[HISS + transition-state theory with r2SCAN prefactors] interstitial H in amorphous In2O3, 180-atom sample no. 2 (remark: a learned potential made the glass; the activation energy is too high, to judge by measurements): log10 of the defect diffusion coefficient in cm²/s for charge state +1 at 100 °C = -18.5, log10 of the defect diffusion coefficient in cm²/s for charge state +1 at 200 °C = -14.9, log10 of the defect diffusion coefficient in cm²/s for charge state +1 at 300 °C = -12.6, log10 of the defect diffusion coefficient in cm²/s for charge state +1 at 400 °C = -11.0
[PBEsol ΔSCF on HSE06 geometries] HfO2/SiO2/(001) Si heterostructure, O atom (bonded to 2 Si at 1.65 to 1.66 Å with an angle of 139°; 2.6 Å from the defect's centre; 2.9 Å into the amorphous SiO2 from the Si/SiO2 interface at the channel's upper face) at an O vacancy (charge 0; 2.2 Å into the amorphous SiO2 from the Si/SiO2 interface at the channel's upper face) in a stack (remark: atoms' shifts narrowly missed their lab check; one small model of the interface): change in the same atom's O 1s binding energy on introducing the defect = -0.38 eV, initial-state component of the O 1s CLS vs. the same atom in the defect-free cell = -0.08 eV, final-state (screening) contribution to the O 1s binding energy shift relative to the same atom in the defect-free structure = -0.30 eV
[B3LYP-D4/C-PCM] the third intermediate in the aqueous cleavage of the Ge-N bond of Ge(OH)3-NH2 (a cluster model of the oxidised surface of a nitride of Ge) by H2O2 (keeping its O-O bond), 3 further explicit waters, etchant at 1 mol/L, associative path; at this point: adduct: length of the Ge–N bond to the leaving group = 2.045 Å
[ωB97M-V/SMD//B3LYP-D4] oxidation of the Ge–Si bond in the SiGe cluster model Ge(SiH3)(OH)2-SiH3 by HO2⁻ in water, microsolvated by 2 additional H2O, c(etchant) = 1 mol/L, oxidation in multiple steps (remark: this method missed its lab check): relative Gibbs energy of the pre-reactive complex (25 °C, separated reactants as zero) = 20.6 kJ mol⁻¹, Gibbs free energy of the first transition state (Ge-O bond formation) relative to the separated reactants at 25 °C = 22.6 kJ mol⁻¹, G(first intermediate, adduct) − G(separated reactants) at 25 °C = 15.9 kJ mol⁻¹, Gibbs energy of the second transition state relative to the separated reactants (Si-O forms and Ge-O breaks, 25 °C) = 32.2 kJ/mol, Gibbs energy of the second intermediate relative to the separated reactants (with the bond whole, 25 °C) = -0.6 kJ/mol, G(TS3, Ge-Si breaking) − ΣG(isolated reactants) at 25 °C = 20.9 kJ mol⁻¹
[CCSD(T)//PBE0-D3(BJ)] the gas-phase reaction PtF3 → PtF2 + F (remark: not checked against measurements; spin-orbit coupling is treated only roughly): reaction enthalpy ΔrH at T = 298 K = 206.5 kJ mol⁻¹
[rev-vdW-DF2] RuCl2(CO)2 adsorbed on Ru(0001) (remark: this method missed its lab check): formation energy E_f with respect to solid ruthenium and gaseous CH4, H2O, HCl and H2 = -0.18 eV
[transition-state theory on ωB97M-V//r2SCAN+rVV10] amorphous Si2N2O with 1.7 NH2, 3.4 OH and 3.4 NH per nm², reaction N-H* + Hf(NMe2)4 → N-Hf(NMe2)3* + HNMe2 (Hf(NMe2)4 = tetrakis(dimethylamido)hafnium), 1.18 nm² cell, gas at 10 Pa (remark: r2SCAN+rVV10 missed its lab check on sticking probabilities; crowded by its periodic images; its edge-sharing tetrahedra may be unusually reactive; one patch of a glass that a learned potential made; the adsorbed molecule has a nearly broken bond; the saddle may be that of another motion; the slab has a lower form; with estimated vibrations): log10 of the first-order rate constant for reaction of the adsorbed species, in s⁻¹, at 250 °C = 4.3
[r²SCAN] Si2Ti (No. 70), (010) slab, C54 structure, axes b < a < c, 16.7 Å slab, relaxed in the 1×1 cell, cut between atomic planes 1.20 Å apart, with Ti and Si outermost on both sides, for the Si atom 1.13 Å below the outermost atom: out-of-plane displacement Δz from the bulk site (positive outward) = 0.03 Å, magnitude of the lateral shift from the unrelaxed bulk position = 0.13 Å, Bader charge = -0.59 e, d_min(Si-Si) = 2.395 Å
[rev-vdW-DF2] β-Si3N4(0001) with 6.0 NH2 and 6.0 NH per nm², band of the N-H stretch of hydrogen-bonded NH bonded to two Si (one mode per cell) at the reacting site after the step N-HfCl3* + NH3 → N-HfCl2(NH2)* + HCl (earlier: HfCl4 binds at N-H and loses Cl as HCl), 1.5 nm² cell (remark: the product may have lower forms): avg. bond length (stretching bonds) = 1.046 Å
[LAK on r2SCAN geometries] a-InGaZnO4 at a low density of 5.53 g/cm³, In atom (neighbours O at 2.05, 2.11, 2.16, 2.18, 2.24 and 2.36 Å; nearest metal Zn at 2.98 Å; 4.3 Å from the defect) at interstitial H (charge 0; as H on metal; nearest metals Zn at 1.8 Å, Zn at 1.8 Å, Zn at 3.4 Å, Zn at 3.4 Å and Ga at 3.5 Å) (remark: a learned potential made the glass; this form is never the stable one in HSE06): s-like net spin within the atom's PAW radius = -0.001 electrons, p-electron spin moment of the atom within its PAW sphere = 0.000 electrons, l = 2 spin population in the atom's PAW augmentation sphere = 0.001 electrons
[r²SCAN] the Σ19 (532)[-111] symmetric tilt grain boundary in diamond-cubic Ge (remark: a lower structure may exist; may depend on the cell's size): r_min(Ge–Ge) = 2.38 Å
[harmonic transition-state theory on rev-vdW-DF2] CHCHCHCHCHCHO* → CHCHCHCHCHCO* + H* on Rh(111) (remark: this method missed its lab check on barriers): 200 °C forward rate constant, log10(k/s⁻¹) = 10.7, 300 °C forward rate constant, log10(k/s⁻¹) = 11.1, 400 °C forward rate constant, log10(k/s⁻¹) = 11.5, log10 of the reverse rate coefficient in s⁻¹ per surface site at 300 °C, for unit coverages of the reacting species = 7.0
[DD-PBE0 on HSE06 geometries] 4H-CSi, substitutional copper impurity at the silicon site, 4H polytype, charge -2, spin 1/2, on the hexagonal site of Si, about Cs symmetry, nucleus: Si with 4 C at 1.85 to 1.91 Å, 3.05 Å from the atom with the most spin, mean of 2 alike: net spin within the atom's Voronoi cell = 0.015 electrons
[HSE06 on r2SCAN geometries] amorphous indium gallium zinc oxide with an atomic ratio of In:Ga:Zn = 3:1:2, O atom (bonded to 1 In, 1 Ga and 1 Zn; 3.04 Å from the defect) at an O vacancy (charge 0; the missing O was bonded to 2 In, 1 Ga and 1 Zn; nearest metals In at 1.5 Å, In at 1.7 Å, Ga at 2.3 Å, Zn at 2.9 Å and Ga at 3.4 Å) (remark: such values missed their lab check; a learned potential made the glass; includes a lasting rearrangement of the glass): ¹⁷O C_Q = 5.03 MHz
[r2SCAN with semicore states] a-InZnO (In:Zn = 5:1), O atom (bonded to 3 In at 2.05 to 2.14 Å), quenched, defect-free, sample ID 2 (remark: such values missed their lab check; a learned potential made the glass): ¹⁷O C_Q = 5.13 MHz
[ωB97M-V//ωB97X-D3(BJ)] OH⁻ formation from gaseous SeO(OH)2 by electron-induced ion-pair dissociation, leaving SeO(OH)⁺ (remark: not checked against measurements): Eth (thermochemical, 0 K) = 10.18 eV
[r2SCAN+rVV10] clean distorted cubic TaN(100) surface with an adsorbed Bi_2 cluster, lowest-lying isomer found, unreacted with the support (remark: this method missed its lab check; the slab's magnetism may be an artefact; a soft, vacancy-free slab, unlike the real crystal): Eb = [n E_adatom/slab − E_cluster/slab − (n − 1) E_slab]/n = 0.29 eV, detachment energy of one atom to an isolated adatom = 0.57 eV, binding energy per atom relative to free atoms (positive = bound) = 2.98 eV
[rev-vdW-DF2] clean Si(100)-p(2×2) with buckled dimers, band of the rock of CH2 bonded to C and N (mixed with the rock of CH3 bonded to C; 4 modes per cell) at the reacting site after the step Hf(NEtMe)4 → Hf(NEtMe)3* + NEtMe*, cell area 1.2 nm² (remark: not checked against measurements; the product may have lower forms): out-of-plane IR intensity per cell = 1.7 km/mol
[a collision-limit estimate on r2SCAN-D4//PBE0-D3(BJ)] gas-phase reaction [Lu(OtBu)3]2 → 2 Lu(OtBu)3 (remark: not checked against measurements): log₁₀ of the upper-bound high-pressure-limit rate coefficient in s⁻¹ at 200 °C = -12.7, log₁₀ of the upper-bound high-pressure-limit rate coefficient in s⁻¹ at 300 °C = -6.3, log₁₀ of the upper-bound high-pressure-limit rate coefficient in s⁻¹ at 400 °C = -1.8
[r2SCAN+rVV10] slab model of the orthorhombic Pca21 Hf0.5Zr0.5O2 (110) surface (free-standing, 8 cation layers), polar axis c, Hf and Zr in alternate planes, with 1 × (3 O replaced by 2 N) on each face per 37 Å² cell (remark: not checked against measurements): projection of the mid-slab polar displacement onto its bulk direction, normalized by the bulk magnitude = 82 %, in-plane polar displacement of cations relative to anions at the film centre (magnitude) = 0.237 Å, out-of-plane cation–anion polar displacement magnitude δ⊥ at the film center = 0.011 Å
[rev-vdW-DF2] Ni in place of one Ti atom 4.2 Å below the Al-terminated γ-TiAl(110) surface, indices of the four-atom cell (remark: this method missed its lab check on pure metals): energy change on replacing one Ti with Ni (solid Ti and ferromagnetic solid Ni reservoirs) = 0.25 eV
[rev-vdW-DF2] one As atom filling a single Al vacancy 2.1 Å beneath the Al/Ru-terminated (110) facet of RuAl: perpendicular height of arsenic measured from the outermost atoms of the clean surface = -2.13 Å, off-site displacement of As = 0.01 Å, nearest As–Ru separation = 2.51 Å, nearest As–Al separation = 3.04 Å, QTAIM charge of As = 0.05 e, greatest distance moved by a host atom = 0.10 Å
[PBE0-D3(BJ)//ωB97X-D3(BJ)] gas-phase ion-pair formation e⁻ + Ni(MeCp)H → Ni(MeCp)⁺ + H⁻ + e⁻ (remark: not checked against measurements; a ground state's spin is unsure): Eth (thermochemical, 0 K) = 8.83 eV
[ωB97M-V/SMD//B3LYP-D4] aqueous cleavage of the Si-H bond of Si(OH)-H on an edge of a ten-atom cage cut from silicon and capped with H, as on a (100) face (a cluster model of silicon) by OH⁻, associative pathway, 3 additional explicit waters, etchant concentration 1 mol/L (remark: this method missed its lab check): gas-phase electronic contribution to ΔG‡ at 25 °C = 39.0 kJ mol⁻¹, implicit solvation contribution to the free energy barrier at 25 °C = 20.0 kJ mol⁻¹, vibrational zero-point term in the activation Gibbs energy at T = 25 °C = -1.8 kJ mol⁻¹, ΔH_therm contribution to ΔG‡(25 °C) = -4.0 kJ mol⁻¹, entropic barrier −TΔS‡ at 25 °C = 11.9 kJ mol⁻¹